Calculated properties

Task: estimate the rVV10 result for orthorhombic carbon dioxide in Pbcn.
Answer: relative energy vs. the Cmce polymorph 4.97 meV/atom